According to r²SCAN, tetragonal MoNi<sub>9</sub>As<sub>2</sub> in P4/mmm, tetragonal ((110)-plane biaxial strain: +1.2%) has a lattice constant a of 3.559 Å, a lattice constant c of 10.95 Å, a density of 9.268 g/cm³, a mean distance to the nearest neighbour of 2.488 Å, a shortest distance from Ni to its first shell of neighbours of 2.488 Å and a longest distance from Ni to its first shell of neighbours of 2.615 Å.